First-principles data

Q: What does hybrid DFT (HSE06) give for N on O's site next to Si on Ga's site in InGaZnO4 (P2/m) (Ga and Zn ordered in rows, charge +1, spin 1/2, on the O site with 2 Ga and 2 Zn at a mean 2.03 Å, about C1 symmetry, nucleus: Zn with 4 O at 1.94 to 1.98 Å, 2.59 Å from the atom with the most spin) (remark: the isotropic part lacks core polarization)?
A: The a_iso(⁶⁷Zn) is -14.1 MHz and the axial hyperfine parameter b(⁶⁷Zn) (where A∥ = a + 2b) is 1.54 MHz.